Computed values

When a freestanding sheet of TiVSnS6 [R3, rhombohedral] (1 layer) is calculated with r2SCAN+D3(BJ) (remark: doubtful), the vacuum work function is 5.90 eV.

When a (100) slab of SrCuNiP2 [I-4m2, tetragonal] (6.0 Å film) is calculated with hybrid DFT (HSE06), the vacuum work function is 3.57 eV.

Experimentally, Mn (I-43m) has a work function of 4.1 eV (photoelectric). We ran DFT (PBEsol) on the (10-10) surface of Mn [P63/mmc] (8.5 Å film) (remark: doubtful) and found that its vacuum work function is 4.79 eV.

When a (11-20) slab of CuZnOS [P3m1, trigonal] (5.0 Å film) is calculated with vdW-DF2, the vacuum work function is 6.00 eV.

We ran DFT (r2SCAN) on a (010) slab of VPd11 [Cmmm, orthorhombic] (17.4 Å film) and found that its vacuum work function is 4.94 eV.

When a (110) slab of LiLuNiGe [F-43m, cubic] (8.7 Å film) is calculated with hybrid DFT (HSE06) (remark: doubtful), the vacuum work function is 2.35 eV.

When a (110) slab of Zr2TiCu [P4/mmm, tetragonal] (8.7 Å film) is calculated with DFT (PBEsol), the vacuum work function is 3.94 eV.

We ran DFT (PBEsol) on a (110) slab of TaCu [P4/nmm, tetragonal] (7.9 Å film) and found that its vacuum work function is 4.51 eV.

When a (110) slab of distrontium silicide [Pnma, orthorhombic] (8.6 Å film) is calculated with DFT (PBEsol), the vacuum work function is 2.49 eV.

When the (110) surface of CaAgGa4 [C2/m] (10.2 Å film) is calculated with hybrid DFT (HSE06), the vacuum work function is 4.02 eV.

When a (11-20) slab of Pt2Al3 [P-3m1, trigonal] (8.4 Å film) is calculated with rMS-RPBEl, the vacuum work function is 4.72 eV.

When a (001) slab of Au3GaSn [P2_1/m, monoclinic] (8.6 Å film) is calculated with DFT (r2SCAN), the vacuum work function is 4.43 eV.

We ran DFT (r2SCAN) on the (100) surface of NbAs2 [C2/m] (16.3 Å film) and found that its vacuum work function is 4.92 eV.

When a (100) slab of manganese aluminum [Pmma, orthorhombic] (21.3 Å film) is calculated with hybrid DFT (HSE06) (remark: doubtful), the vacuum work function is 4.70 eV.

When a (110) slab of Rh2NiGe [Fm-3m, cubic] (4.2 Å film) is calculated with DFT (PBEsol), the vacuum work function is 4.93 eV.

We ran DFT (PBEsol) on a (110)-oriented film of Fe3PtNi2 (about 7 Å thick (on the ordered crystal's own axes), with Ru for the outermost Fe) and found that its vacuum work function is 5.11 eV.